Q: What does r2SCAN give for La$_2$(HPO$_3$)$_3$·H$_2$O (space group C2/c)?
A: The energy separation ΔE to the next valence band is 0.00 eV.